DFT results

formula & symmetry & system & functional & remark & result \\
\hline
amorphous In-Ga oxide (In:Ga = 1:2) & - & O atom (neighbours Ga at 1.83 Å (which has 4 O), Ga at 1.86 Å (4 O), In at 2.17 Å (5 O); 2.64 Å from the defect) at an O vacancy (charge 0; the missing O was bonded to 2 In and 2 Ga; nearest metals Ga at 1.5 Å, In at 1.8 Å, In at 2.2 Å, Ga at 2.5 Å and Ga at 3.7 Å), 1 eV broadening, energy scale calibrated to ZnO's measured peak & LAK with a full core hole on r²SCAN geometries & not checked against measurements; a learned potential made the glass & X-ray absorption cross-section σ at O K-edge peak 1 of 3 1.04 Mb; σ$_{peak}$ (O K-edge, 2nd of 3 peaks) 1.16 Mb; peak absorption cross section σ$_{peak}$ at the oxygen K edge (3rd peak out of 3) 0.56 Mb \\
P vacancy with added O near the interface of Al$_2$O$_3$ on In-terminated InP(001) & - & 2.0 Å below interface 1 on the InP side, top Al$_2$O$_3$/cation-terminated InP(001) interface & TASK & one site in one model; includes a wider rearrangement of the stack; the same calculation in HSE06 missed its lab check & ε(+1/-1) − E$_{VBM}$, InP 0.97 eV \\
NiCl$_2$ adsorbate on the NiSi(111) slab with mixed Ni–Si termination and a pre-existing I adlayer of 5.2 atoms/nm² & - & surface cell area 1.16 nm² & rev-vdW-DF2 & the layer rearranges into a higher form than its reference, and a lower one may exist; it may split as it lands & adsorbate net charge from Bader charge analysis -1.14 e; ΔΦ$_{ads}$ -0.05 eV; highest unscaled harmonic adsorbate frequency ω$_{max}$ 293 cm-1 \\
ordered Hf$_{0.5}$Zr$_{0.5}$O$_2$ & Pc & carbon–titanium complex (CO–TiHf), polar orthorhombic phase, alternating Hf/Zr (001) layers, charge state +2, O site coordinated by 2 Hf (2.04–2.13 Å) and 1 Zr (2.17 Å) & DFT (r2SCAN) & such values missed their lab check & O 1s XPS binding energy shift from the pristine host (initial-state approximation, one atom 1.6 Å away from the defect center) 1.84 eV; O 1s XPS binding energy shift from the pristine host (initial-state approximation, one atom 1.8 Å away from the defect center) 1.60 eV; O 1s XPS binding energy shift from the pristine host (initial-state approximation, one atom 2.2 Å away from the defect center) 0.64 eV; O 1s XPS binding energy shift from the pristine host (initial-state approximation, one atom 2.5 Å away from the defect center) 0.49 eV; O 1s XPS binding energy shift from the pristine host (initial-state approximation, one atom 3.0 Å away from the defect center) 0.31 eV; O 1s XPS binding energy shift from the pristine host (initial-state approximation, one atom 3.1 Å away from the defect center) 0.36 eV \\
InSb (F-43m) with B on 3.12% of the In sites (4.5×10²⁰ cm⁻³) & - & periodic array of neutral dopants, at the undoped r2SCAN+rVV10 lattice, no spin-orbit coupling & TASK on r²SCAN geometries & not checked against measurements & host-band free-carrier count per dopant 0.00 \\
zinc-blende ZnSe & F-43m & interstitial Pt & hybrid DFT (HSE06) & - & d$_{NN}$(Pt–Se) at q = +2 2.56 angstrom; d$_{NN}$(Pt–Se) at q = +1 2.35 angstrom; d$_{NN}$(Pt–Zn) at q = 0 2.35 angstrom \\
aqueous GeH$_2$(OH)-SeGeH$_3$ + OH⁻ reaction (Ge–Se cleavage, GeSe cluster model) & - & with 3 extra water molecules treated explicitly, 1 mol L⁻¹ etchant, direct pathway involving no adduct & ωB97M-V/SMD//B3LYP-D4 & this method missed its lab check & electronic energy change on forming the reactant complex from the isolated reactants -59.2 kJ/mol; electronic energy of the transition state with respect to the isolated reactants, Ge-O bond forming while Ge-Se breaks with a single H transfer -23.1 kJ/mol; product complex (PC) electronic energy relative to infinitely separated reactants -96.1 kJ/mol \\
atomic H adsorbed on Si-terminated PtSi(011) (axes b < a < c) precovered with 3.8 CH3 per nm² & - & 1.58 nm² cell & r²SCAN+rVV10//rev-vdW-DF2 & the same calculation in rev-vdW-DF2 missed its lab check on clean surfaces & E$_{form}$ (ref. H$_2$(g)) -0.80 eV; change in E$_{ads}$ with respect to the pristine surface (positive = less strongly bound) 0.01 eV \\
(0001) face of beta-Si$_3$N$_4$ carrying 6.0 NH$_2$ sites and 6.0 NH sites per nm² & - & band of the symmetric C-H stretch of CH3 bonded to C (one mode per cell) at the reacting site after the step N-H* + Ru(EtCp)(dmpd) → N-Ru(EtCp)* + Hdmpd (dmpd = 2,4-dimethylpentadienyl), cell area 1.5 nm² & r²SCAN+rVV10 & such values missed their lab check in r2SCAN+rVV10; the product may have lower forms & ω$_{harm}$ 3012 cm-1; anharmonic wavenumber estimated from a Morse potential 2885 cm-1; harmonic vibrational frequency upon H-to-D isotopic substitution 2164 cm-1 \\
a-InGaZnO (In:Ga:Zn = 1:2:1) & - & Zn atom (bonded to 4 O; 2.62 Å from the defect) at interstitial H (charge +1; as a hydroxyl; nearest metals Zn at 2.2 Å, Zn at 2.6 Å, Ga at 2.7 Å, Ga at 2.8 Å and In at 2.9 Å) & DFT (r2SCAN) & not checked against measurements; a learned potential made the glass; without the cell's charged background, about 0.2 eV higher per unit of positive charge; with the core hole its sign may differ & initial-state contribution to the Zn 1s binding energy shift from the average over Zn atoms in the defect-free film -0.03 eV; Zn 1s binding energy shift in the initial-state approximation, relative to the same atom without the defect 0.03 eV \\
bare TiN (100) substrate & - & Al atom (bonded to H and 2 C, and to N of the surface) of intact adsorbed AlHMe2, surface coverage 0.86 nm⁻² & RPBE ΔSCF on r²SCAN+rVV10 geometries & not checked against measurements & core-level Al 2p3/2 binding-energy shift (relative to Al bonded to H and 2 C in gaseous AlHMe2, after adding the adsorbate-free surface's work function) -3.57 eV \\
clean Ni(111) & - & ordered monolayer of the alkyne C12H5F17 (R-C≡CH → RCC* + ½ H2, R = 1H,1H,2H,2H-perfluorodecyl) & BEEF-vdW on rev-vdW-DF2 geometries & this kind of calculation missed its lab check & SAM packing density with the lowest energy per adsorbate (2.4 vs 2.75 vs 3.21) 2.75 molecules/nm² \\
α-Al$_2$O$_3$ & - & interstitial cobalt atom (Co$_\text{i}$), charge 0, spin 1/2, about C1 symmetry, nucleus: Al with 5 O at 1.81 to 2.22 Å and 1 Co at 2.07 Å, 2.07 Å from the atom with the most spin & hybrid DFT (HSE06) & this charge is never the stable one; the isotropic part lacks core polarization & isotropic ²⁷Al HFCC -373 MHz; ²⁷Al anisotropic hyperfine constant b (A∥ = a + 2b) -9.14 MHz \\
MgO & - & gallium–gallium complex (GaMg–GaMg), charge +1, spin 1/2, about C2v symmetry, nucleus: Mg with 6 O at 2.05 to 2.13 Å, 4.32 Å from the atom with the most spin, mean of 2 alike & DD-PBE0 on HSE06 geometries & this charge is never the stable one; the isotropic part lacks core polarization & isotropic HFCC of magnesium-25 -6.34 MHz; b(²⁵Mg) = (A∥ − a)/2 -0.31 MHz \\
interstitial O in amorphous Ga-Zn oxide (Ga:Zn = 5:1) & - & at a site where it rests at charge 0 as a peroxide ion, with O bonded to Ga at 2.00 Å, Zn at 2.32 Å, and O bonded to Ga at 1.89 Å, Ga at 1.93 Å & DD-PBE0 & a learned potential made the glass; not checked against measurements, and a related check on crystals missed; a single hole may be bound too weakly; one site in one model & trap depth E$_c$ − E$_t$ (0/1−) 2.21 eV; trap depth E$_c$ − E$_t$ (1−/2−) 2.62 eV; trap level E$_t$ − E$_v$ (0/1−) 2.42 eV; trap level E$_t$ − E$_v$ (1−/2−) 2.01 eV \\
a-InGaZnO (In:Ga:Zn = 1:3:6) & - & O atom (of a hydroxyl; neighbours Zn at 1.96 Å (which has 4 O), Zn at 2.01 Å (4 O); H at 0.969 Å; 0.97 Å from the defect) at interstitial H (charge -1; as a hydroxyl; nearest metals Ga at 2.3 Å, Zn at 2.3 Å, Zn at 2.6 Å, Zn at 2.7 Å and Zn at 2.8 Å) & HSE06 on r²SCAN geometries & such values missed their lab check; a learned potential made the glass; metals trap two of the electrons, and in HSE06 such forms are almost never as stable as charge +1 & C_Q (e²qQ/h) of ¹⁷O -6.25 MHz; η$_Q$ 0.49 \\
V on Cu's site in amorphous Cu50Zr50 & - & mean over sites & DFT (r2SCAN) & not checked against measurements; a learned potential made the glass; only 1 site gave a value; sites were chosen for an easy hop of the host's atom & binding energy with an adjacent copper vacancy, positive when binding is favorable 0.08 eV; migration barrier into a neighboring Cu vacancy 0.08 eV \\
reactant complex of the gas-phase protolysis MoH2(EtCp)2 + HCOOH → MoH(EtCp)2(HCOO) + H2 & - & singlet state & ωB97X-D3(BJ) & - & H–H distance (bond formed in the reaction) 1.73 angstrom; H–H Mayer bond order (bond formed in the reaction) 0.04 \\
cubic GaSb & F$\bar{4}$3m & lattice Sb atom given an initial recoil energy, primary knock-on atom with 4 bonds to Ga, initial velocity along [0.75 0.4 1], 54° from head-on with a bonded neighbor, aimed 1.4 Å wide of the Sb atom 4.1 Å ahead, 144-atom system at 0 K & r²SCAN molecular dynamics & - & peak kinetic energy of the most energetic secondary recoil for a primary recoil of 6.91 eV 1.9 eV; peak kinetic energy of the most energetic secondary recoil for a primary recoil of 8.29 eV 1.7 eV; peak kinetic energy of the most energetic secondary recoil for a primary recoil of 9.95 eV 2.2 eV; peak kinetic energy of the most energetic secondary recoil for a primary recoil of 11.9 eV 2.3 eV; peak kinetic energy of the most energetic secondary recoil for a primary recoil of 13.1 eV 1.0 eV; peak kinetic energy of the most energetic secondary recoil for a primary recoil of 14.3 eV 1.2 eV \\
quartz (SiO$_2$) & P3$_2$21 & zirconium–fluorine complex (Zr$_\text{Si}$–F$_\text{i}$), charge 0, spin 1/2, about C1 symmetry, nucleus: Si with 4 O at 1.60 to 1.67 Å, 1.67 Å from the atom with the most spin & hybrid DFT (HSE06) & the isotropic part lacks core polarization & ²⁹Si isotropic hf coupling (A$_{xx}$ + A$_{yy}$ + A$_{zz}$)/3 20.9 MHz; A$_{dip}$(²⁹Si) (A∥ = A$_{iso}$ + 2A_dip) -0.97 MHz \\
amorphous In-Ga-Zn oxide (In:Ga:Zn = 4:1:1) & - & O atom (bonded to 4 In; 3.61 Å from the defect) at an O vacancy holding one H (charge -1; as H on metal; the missing O was bonded to 4 In; nearest metals In at 1.9 Å, In at 1.9 Å, In at 2.2 Å, In at 2.7 Å and In at 3.9 Å) & LAK on r²SCAN geometries & such values missed their lab check; a learned potential made the glass; it may ionize in a larger cell; metals trap two of the electrons, and in HSE06 such forms are almost never as stable as charge +1 & C_Q (e²qQ/h) of ¹⁷O 1.76 MHz \\
GaAs(110) with OH and H coadsorbed one per site on all first-layer Ga and As atoms respectively & - & band of the O-H stretch of weakly hydrogen-bonded OH bonded to Ga (one mode per cell) at the reacting site after the step O-H* + MoO2Cl2 → O-MoO2Cl* + HCl, cell area 1.4 nm² & rev-vdW-DF2 & not checked against measurements; the product may have lower forms & infrared intensity per cell for polarization perpendicular to the surface 4.3 km/mol \\
orthorhombic Rh$_2$Si & Pnma & Co$_2$Si-type, b < a < c, (010)[001] shear, all other stress components relaxed & DFT (r2SCAN) & - & energy increase ΔE relative to the unsheared crystal at 17.5% shear strain 94.5 meV atom⁻¹; energy increase ΔE relative to the unsheared crystal at 21% shear strain 122.0 meV atom⁻¹; energy increase ΔE relative to the unsheared crystal at 24.5% shear strain 149.9 meV atom⁻¹; energy increase ΔE relative to the unsheared crystal at 28% shear strain 177.7 meV atom⁻¹; energy increase ΔE relative to the unsheared crystal at 31.5% shear strain 204.7 meV atom⁻¹ \\
cubic C & Fd$\bar{3}$m & gold substitutional (AuC), spin magnetic moments of 1 and 2 μB in charge states +2 and +1, respectively & hybrid DFT (HSE06) & the spin is unsure & generalized coordinate change ΔQ, charge states +2/+1 1.41 amu^½ Å; peak atomic displacement for the +2/+1 charge-state pair 0.09 angstrom \\
reaction Co(EtCp)2* → Co(EtCp)* + (EtCp)* on Si-terminated CoSi2(111) precovered with 16.1 Si per nm² & - & surface cell area 1.49 nm² & rev-vdW-DF2 & DFT didn't follow the whole path & r(Co···C) of the scissile bond in the transition structure 2.05 angstrom; rigid-slab imaginary frequency at the first-order saddle point, given as a positive number 103 cm-1; net QTAIM charge on the adsorbate in the transition state -0.32 e; E$_{ZPE}$(TS) − E$_{ZPE}$(IS) -0.13 eV \\
polar orthorhombic (Pca21) ZrO$_2$ with Ga on 12.5% of the cation sites and compensating vacancies on 3.12% of the O sites & - & (111) film under +2% biaxial strain, one quasirandom Zr$_{28}$Ga$_4$O$_{62}$ supercell, lowest of the unconstrained polarization-reversal paths found, 32 f.u. reversed & r²SCAN+rVV10 & not checked against measurements; the polar phase is strongly distorted & polarisation switching barrier 62.3 meV per formula unit \\
zircon-type HfSiO$_4$ & - & titanium–vacancy complex (TiHf–VHf), lowest-energy configuration for each charge state & hybrid DFT (HSE06) & not checked against measurements & (0/-2) charge transition level above the VBM at -1.5% hydrostatic volume change 1.809 eV; (0/-2) charge transition level above the VBM at +1.5% hydrostatic volume change 1.722 eV; thermodynamic transition level ε(0/-2) relative to the valence band maximum under -2% biaxial strain in the (001) plane 1.851 eV; thermodynamic transition level ε(0/-2) relative to the valence band maximum under +2% biaxial strain in the (001) plane 1.679 eV; thermodynamic transition level (0/-2) relative to the valence band maximum, uniaxial stress along [100] giving -1% strain, energetically preferred orientation 1.753 eV; thermodynamic transition level (0/-2) relative to the valence band maximum, uniaxial stress along [100] giving +1% strain, energetically preferred orientation 1.718 eV \\
AlN & - & boron–vacancy complex (BAl–VN), +2 charge state, S = 1/2, symmetry close to Cs & PBEsol on HSE06 geometries & - & integrated spin density summed over all Al sites 0.67 electrons; integrated spin density summed over all B sites 0.04 electrons; integrated spin density summed over all N sites 0.29 electrons \\
TS1 for Ti-O cleavage of Ti(OH)$_3$-OTi(OH)$_3$ (TiO$_2$ cluster model) by aqueous F⁻ & - & 2 further explicit waters, etchant at 1 mol/L, a path on which the metal first binds the new group; at this point: Ti-F forms & B3LYP-D4/C-PCM & - & titanium–oxygen separation along the bond to the leaving group 1.819 angstrom; imaginary frequency (absolute value) 129 cm-1; r(Ti–F, forming) 2.684 angstrom; angle between the forming bond and the leaving-group bond 83 degrees \\
NbBr$_5$ + SiH(CH$_3$)$_3$ → NbHBr$_4$ + SiBr(CH$_3$)$_3$ (gas-phase ligand exchange) & - & - & transition-state theory with Eckart tunneling on PW6B95-D3(BJ)//ωB97X-D3(BJ) & not checked against measurements & decadic logarithm of the reaction rate constant in cm³ per molecule per second at 100 °C in the high-pressure limit -20.1; decadic logarithm of the reaction rate constant in cm³ per molecule per second at 200 °C in the high-pressure limit -19.1; decadic logarithm of the reaction rate constant in cm³ per molecule per second at 300 °C in the high-pressure limit -18.4; decadic logarithm of the reaction rate constant in cm³ per molecule per second at 400 °C in the high-pressure limit -17.9 \\
N$_2$ adsorbed on Ir(111) already carrying 2.9 PF$_3$ adsorbates per square nanometre & - & surface cell area 1.03 nm² & rev-vdW-DF2 & - & adsorbate net charge from Bader charge analysis -0.17 e; ΔΦ$_{ads}$ -0.01 eV; highest unscaled harmonic adsorbate frequency ω$_{max}$ 2153 cm-1 \\
bixbyite In$_2$O$_3$(111) fluorinated to 3.4 bridge-bonded F atoms nm⁻² & - & surface In atom (bonded to 5 O, and to Cl of the adsorbate; 1.3 Å below the adsorbate-free surface's top heavy atom) beside reacted SiMe3Cl (split into C3H9FSi (with F from the slab, with no bond to the surface) and Cl (on In)), surface coverage 0.56 nm⁻² & r²SCAN on r²SCAN+rVV10 geometries & other products may be lower & net Bader charge of the indium atom in the ground state 1.91 e; final-state Bader charge of In, including the core-hole charge 2.32 e \\